Computed values

Hf6ON2 (11-21) in P-31m; r2SCAN+rVV10; surface energy per unit area: 2.1 J/m2